4H-SiC (space group P6₃mc) with 0.781% of the Si atoms replaced by B (3.8×10²⁰ cm⁻³), ordered array of neutral impurities on hexagonal (h) sites, 4 nearest-neighbor C, pure host's r2SCAN lattice, local symmetry 3m, spin-orbit coupling neglected | LAK on r2SCAN geometries (remark: not checked against measurements; another form is close in energy, and other methods may prefer it) | distance of EF below the VB edge (undoped host, equal number of holes, jellium countercharge): 0.087 eV
As-substituted 2H-WSe₂ (P63/mmc, 1.56% of Se replaced, N_As = 5.0×10²⁰ cm⁻³), bulk layered host at its undoped r2SCAN+rVV10 lattice constants, regularly spaced neutral dopants, without spin-orbit effects | r2SCAN on r2SCAN+rVV10 geometries (remark: not checked against measurements; the sampled k-points may miss some valleys) | E_VBM − EF: 0.227 eV | distance of the Fermi level below the bottom of the conduction band: 1.327 eV
Ge-doped InP (F-43m, 6.1×10²⁰ cm⁻³, 3.12% of P sites substituted), ordered neutral dopants, r2SCAN+rVV10 lattice parameters of the pristine host, spin-orbit coupling neglected | LAK on r2SCAN geometries (remark: not checked against measurements) | E_VBM − EF: 0.131 eV | distance of the Fermi level below the bottom of the conduction band: 1.604 eV
bulk GaAs (F-43m) in which Cd substitutes for 6.25% of the Ga (N_Cd = 1.4×10²¹ cm⁻³), neutral dopants arranged periodically, fixed undoped r2SCAN cell, without spin-orbit interaction | HSE06 on r2SCAN geometries (remark: not checked against measurements) | Fermi level depth below the valence band maximum (undoped host, rigid-band approximation, same hole concentration): 0.354 eV | Fermi-level density of states N(EF) for the same number of holes in rigid host bands: 6.2e+21 per eV per cm³
Si (Fd-3m) with Al on 1.85% of the Si sites (9.2×10²⁰ cm⁻³), periodic array of neutral dopants, at the undoped r2SCAN lattice, no spin-orbit coupling | TASK on r2SCAN geometries (remark: not checked against measurements) | E_VBM − EF: 0.312 eV | distance of the Fermi level below the bottom of the conduction band: 1.232 eV
As-substituted 2H-WS₂ (P63/mmc, 1% of S replaced, N_As = 3.7×10²⁰ cm⁻³), bulk layered host at its undoped r2SCAN+rVV10 lattice constants, regularly spaced neutral dopants, without spin-orbit effects | LAK on r2SCAN+rVV10 geometries (remark: not checked against measurements) | Fermi level depth below the valence band maximum (undoped host, rigid-band approximation, same hole concentration): 0.277 eV | Fermi-level density of states N(EF) for the same number of holes in rigid host bands: 2.1e+21 per eV per cm³
GaN (P63mc) with Mg on 2.08% of the Ga sites (9.2×10²⁰ cm⁻³), periodic array of neutral dopants, at the undoped r2SCAN lattice, no spin-orbit coupling | TASK on r2SCAN geometries (remark: not checked against measurements) | E_VBM − EF: 0.123 eV | distance of the Fermi level below the bottom of the conduction band: 3.140 eV
heavily Ga-doped Si₃Ge (P-4m2) with 3.12% substitution on the Ge sublattice (3.8×10²⁰ cm⁻³), ordered alloy, periodically repeated neutral dopants, lattice constants fixed at the undoped r2SCAN values, no SOC | TASK on r2SCAN geometries (remark: not checked against measurements) | Fermi level depth below the valence band maximum (undoped host, rigid-band approximation, same hole concentration): 0.209 eV | Fermi-level density of states N(EF) for the same number of holes in rigid host bands: 3e+21 per eV per cm³
InAs (F-43m) with Mg on 3.7% of the In sites (6.6×10²⁰ cm⁻³), periodic array of neutral dopants, at the undoped r2SCAN+rVV10 lattice, no spin-orbit coupling | LAK on r2SCAN geometries (remark: not checked against measurements) | E_VBM − EF: 0.187 eV | distance of the Fermi level below the bottom of the conduction band: 0.837 eV
Ga-substituted 4H-SiC (P63mc, 2.78% of Si atoms replaced, dopant density 1.3×10²¹ cm⁻³), ordered array of neutral impurities on hexagonal (h) sites, 4 nearest-neighbor C, pure host's r2SCAN lattice, local symmetry 3m, spin-orbit coupling neglected | TASK on r2SCAN geometries (remark: not checked against measurements; another form is close in energy, and other methods may prefer it) | distance of EF below the VB edge (undoped host, equal number of holes, jellium countercharge): 0.203 eV
InAs (F-43m) with Be on 3.12% of the In sites (5.6×10²⁰ cm⁻³), periodic array of neutral dopants, at the undoped r2SCAN+rVV10 lattice, no spin-orbit coupling | HSE06 on r2SCAN geometries (remark: not checked against measurements) | E_VBM − EF: 0.186 eV | distance of the Fermi level below the bottom of the conduction band: 0.582 eV
2H-MoSe2 (P63/mmc) with Ta on 4.17% of the Mo sites (6.7×10²⁰ cm⁻³), bulk layered crystal, periodic array of neutral dopants, at the undoped r2SCAN+rVV10 lattice, no spin-orbit coupling | r2SCAN on r2SCAN+rVV10 geometries (remark: not checked against measurements; the sampled k-points may miss some valleys) | distance of EF below the VB edge (undoped host, equal number of holes, jellium countercharge): 0.285 eV
2H-WS2 (P63/mmc) with P on 1% of the S sites (3.7×10²⁰ cm⁻³), bulk layered crystal, periodic array of neutral dopants, at the undoped r2SCAN+rVV10 lattice, no spin-orbit coupling | r2SCAN on r2SCAN+rVV10 geometries (remark: not checked against measurements) | E_VBM − EF: 0.244 eV | distance of the Fermi level below the bottom of the conduction band: 1.356 eV
P-4m2 phase of Si₃Ge in which gallium substitutes for 4.17% of the silicon atoms (1.5×10²¹ dopants per cm³), ordered alloy, periodic array of neutral dopants, site beside 2 Si and 2 Ge, at the undoped r2SCAN lattice, site symmetry mm2, no spin-orbit coupling | TASK on r2SCAN geometries (remark: not checked against measurements; another form is close in energy, and other methods may prefer it) | Fermi level depth below the valence band maximum (undoped host, rigid-band approximation, same hole concentration): 0.479 eV | Fermi-level density of states N(EF) for the same number of holes in rigid host bands: 5.3e+21 per eV per cm³
B-doped SiGe (F-43m, 7.3×10²⁰ cm⁻³, 3.12% of Ge sites substituted), ordered alloy, periodically repeated neutral dopants, lattice constants fixed at the undoped r2SCAN values, no SOC | TASK on r2SCAN geometries (remark: not checked against measurements) | Fermi level depth below the valence band maximum (undoped host, rigid-band approximation, same hole concentration): 0.329 eV | Fermi-level density of states N(EF) for the same number of holes in rigid host bands: 3.6e+21 per eV per cm³
c-Si (Fd-3m) at a substitutional Al doping level of 2.3×10²⁰ cm⁻³ (atomic fraction 0.463%), neutral dopants arranged periodically, fixed undoped r2SCAN cell, without spin-orbit interaction | TASK on r2SCAN geometries (remark: not checked against measurements) | Fermi level depth below the valence band maximum (undoped host, rigid-band approximation, same hole concentration): 0.133 eV | Fermi-level density of states N(EF) for the same number of holes in rigid host bands: 2.7e+21 per eV per cm³
Ta-substituted 2H-WS₂ (P63/mmc, 2% of W replaced, N_Ta = 3.7×10²⁰ cm⁻³), bulk layered host at its undoped r2SCAN+rVV10 lattice constants, regularly spaced neutral dopants, without spin-orbit effects | LAK on r2SCAN+rVV10 geometries (remark: not checked against measurements) | distance of EF below the VB edge (undoped host, equal number of holes, jellium countercharge): 0.277 eV
heavily Ga-doped Si₃Ge (P-4m2) with 2.08% substitution on the Si sublattice (7.5×10²⁰ cm⁻³), ordered alloy, periodic array of neutral dopants, site beside 2 Si and 2 Ge, at the undoped r2SCAN lattice, site symmetry mm2, no spin-orbit coupling | r2SCAN (remark: not checked against measurements; another form is close in energy, and other methods may prefer it) | Fermi level depth below the valence band maximum (undoped host, rigid-band approximation, same hole concentration): 0.285 eV | Fermi-level density of states N(EF) for the same number of holes in rigid host bands: 4.4e+21 per eV per cm³
3C-SiC (F-43m) containing 1.8×10²¹ cm⁻³ of substitutional Ga_Si (3.7% of the Si sublattice), neutral dopants arranged periodically, fixed undoped r2SCAN cell, without spin-orbit interaction | LAK on r2SCAN geometries (remark: not checked against measurements) | distance of EF below the VB edge (undoped host, equal number of holes, jellium countercharge): 0.184 eV
3C-SiC (F-43m) containing 1.5×10²¹ cm⁻³ of substitutional Al_Si (3.12% of the Si sublattice), neutral dopants arranged periodically, fixed undoped r2SCAN cell, without spin-orbit interaction | TASK on r2SCAN geometries (remark: not checked against measurements) | Fermi level depth below the valence band maximum (undoped host, rigid-band approximation, same hole concentration): 0.166 eV | Fermi-level density of states N(EF) for the same number of holes in rigid host bands: 1.3e+22 per eV per cm³
bulk InP (F-43m) in which C substitutes for 6.25% of the P (N_C = 1.2×10²¹ cm⁻³), ordered neutral dopants, r2SCAN+rVV10 lattice parameters of the pristine host, spin-orbit coupling neglected | r2SCAN (remark: not checked against measurements) | E_VBM − EF: 0.260 eV | distance of the Fermi level below the bottom of the conduction band: 1.146 eV
B-substituted 4H-SiC (P63mc, 2.78% of Si atoms replaced, dopant density 1.3×10²¹ cm⁻³), ordered array of neutral impurities on hexagonal (h) sites, 4 nearest-neighbor C, pure host's r2SCAN lattice, local symmetry 3m, spin-orbit coupling neglected | HSE06 on r2SCAN geometries (remark: not checked against measurements; another form is close in energy, and other methods may prefer it) | distance of EF below the VB edge (undoped host, equal number of holes, jellium countercharge): 0.228 eV
c-Si (Fd-3m) at a substitutional B doping level of 9.2×10²⁰ cm⁻³ (atomic fraction 1.85%), neutral dopants arranged periodically, fixed undoped r2SCAN cell, without spin-orbit interaction | r2SCAN (remark: not checked against measurements) | distance of EF below the VB edge (undoped host, equal number of holes, jellium countercharge): 0.286 eV
2H-MoS2 (P63/mmc) with Nb on 2% of the Mo sites (3.7×10²⁰ cm⁻³), bulk layered crystal, periodic array of neutral dopants, at the undoped r2SCAN+rVV10 lattice, no spin-orbit coupling | LAK on r2SCAN+rVV10 geometries (remark: not checked against measurements) | distance of EF below the VB edge (undoped host, equal number of holes, jellium countercharge): 0.243 eV
In-doped SiGe (F-43m, 3.7×10²⁰ cm⁻³, 1.56% of Si sites substituted), ordered alloy, periodically repeated neutral dopants, lattice constants fixed at the undoped r2SCAN values, no SOC | r2SCAN (remark: not checked against measurements) | distance of EF below the VB edge (undoped host, equal number of holes, jellium countercharge): 0.190 eV
B-substituted 4H-SiC (P63mc, 6.25% of Si atoms replaced, dopant density 3.0×10²¹ cm⁻³), ordered array of neutral impurities on hexagonal (h) sites, 4 nearest-neighbor C, pure host's r2SCAN lattice, local symmetry 3m, spin-orbit coupling neglected | r2SCAN (remark: not checked against measurements; another form is close in energy, and other methods may prefer it) | Fermi level depth below the valence band maximum (undoped host, rigid-band approximation, same hole concentration): 0.334 eV | Fermi-level density of states N(EF) for the same number of holes in rigid host bands: 1.4e+22 per eV per cm³
GaAs (F-43m) with Mg on 1.56% of the Ga sites (3.4×10²⁰ cm⁻³), periodic array of neutral dopants, at the undoped r2SCAN lattice, no spin-orbit coupling | LAK on r2SCAN geometries (remark: not checked against measurements) | E_VBM − EF: 0.135 eV | distance of the Fermi level below the bottom of the conduction band: 1.547 eV
Ga-substituted 4H-SiC (P63mc, 2.08% of Si atoms replaced, dopant density 1.0×10²¹ cm⁻³), ordered array of neutral impurities on hexagonal (h) sites, 4 nearest-neighbor C, pure host's r2SCAN lattice, local symmetry 3m, spin-orbit coupling neglected | r2SCAN (remark: not checked against measurements; another form is close in energy, and other methods may prefer it) | distance of EF below the VB edge (undoped host, equal number of holes, jellium countercharge): 0.162 eV
Ta-doped 2H-MoTe₂ (P63/mmc, 12.5% of Mo sites substituted, 1.6×10²¹ cm⁻³), bulk layered host at its undoped r2SCAN+rVV10 lattice constants, regularly spaced neutral dopants, without spin-orbit effects | r2SCAN on r2SCAN+rVV10 geometries (remark: not checked against measurements) | Fermi level depth below the valence band maximum (undoped host, rigid-band approximation, same hole concentration): 0.226 eV | Fermi-level density of states N(EF) for the same number of holes in rigid host bands: 2.1e+22 per eV per cm³
Si (Fd-3m) with Al on 3.12% of the Si sites (1.5×10²¹ cm⁻³), periodic array of neutral dopants, at the undoped r2SCAN lattice, no spin-orbit coupling | r2SCAN (remark: not checked against measurements) | distance of EF below the VB edge (undoped host, equal number of holes, jellium countercharge): 0.394 eV
c-Ge (Fd-3m) at a substitutional In doping level of 3.4×10²⁰ cm⁻³ (atomic fraction 0.781%), periodic arrangement of neutral dopant atoms, undoped bulk r2SCAN cell dimensions, without spin-orbit coupling, E_CBM evaluated at L | r2SCAN (remark: not checked against measurements) | Fermi level depth below the valence band maximum (undoped host, rigid-band approximation, same hole concentration): 0.214 eV | Fermi-level density of states N(EF) for the same number of holes in rigid host bands: 2.6e+21 per eV per cm³
InAs (F-43m) with C on 3.7% of the As sites (6.6×10²⁰ cm⁻³), periodic array of neutral dopants, at the undoped r2SCAN+rVV10 lattice, no spin-orbit coupling | LAK on r2SCAN geometries (remark: not checked against measurements) | Fermi level depth below the valence band maximum (undoped host, rigid-band approximation, same hole concentration): 0.196 eV | Fermi-level density of states N(EF) for the same number of holes in rigid host bands: 5.2e+21 per eV per cm³